orthorhombic Al₂InNP₂ (#44) by DFT-HSE06 => calculated band-gap energy 1.7 eV
(100) orthorhombic AsCa₂CdSb surface (#36), film thickness 4.4 Å by DFT-HSE06 => ionization potential (IP) 3.9 eV